## MgHg2Cd8RuS12 (P1)
r2SCAN+rVV10 results
E_f: -0.63 eV per atom